Simulation summary

Within HSE06, N on O's site in Li4UO5 in I4/m (site 2b at 0 0 0.5) is found to have a (+1/0) charge transition level above the VBM of 0.89 eV, a (+1/0) charge transition level below the CBM of 3.14 eV, a (0/−1) charge transition level above the VBM of 1.62 eV and a (0/−1) charge transition level below the CBM of 2.42 eV. Within r²SCAN, TiCuSn in P63mc is found to have a volume of 16.8 Å^3/atom. Within r2SCAN+rVV10 with HSE06 band edges, a C_Sb center in CuAu-ordered Ga2SbAs (growth conditions most conducive to defect formation) is found to have a formation energy at the VBM for charge state 0 of 1.90 eV and a formation energy at the VBM for charge state -1 of 1.92 eV. a MgAlO5P(100) slab in P2_1/c (outermost layer Mg, subsurface O, from the bulk band edges) was studied in r²SCAN, where its EA equals 2.93 eV. An excess electron self-trapped as a small polaron in olivine-type Mg2GeSe4 was studied in r²SCAN (remark: no self-trapped carrier was found), where its EST equals 0.00 eV. Interstitial Be in BeO in P42/mnm was studied in HSE06 (remark: further charges may be stable), where its (+2/0) charge transition level above the VBM equals 6.69 eV, its (+2/0) charge transition level below the CBM equals 2.45 eV, its (0/−2) charge transition level above the VBM equals 7.74 eV, its (0/−2) charge transition level below the CBM equals 1.40 eV, its (−2/−3) charge transition level above the VBM equals 8.09 eV and its (−2/−3) charge transition level below the CBM equals 1.05 eV. C vacancy in Ho2Si4CN6 in P21/c was studied in DD-RSH-CAM (remark: further charges may be stable; 4f levels left out), where its (−1/−2) charge transition level above the VBM equals 3.87 eV, its (−1/−2) charge transition level below the CBM equals 1.14 eV, its (−2/−4) charge transition level above the VBM equals 4.75 eV and its (−2/−4) charge transition level below the CBM equals 0.25 eV. Within r²SCAN, a V2S3(10-1) slab in P2_1/m (outermost layer S, subsurface S and V, from the bulk band edges) is found to have an ionisation energy of 5.30 eV.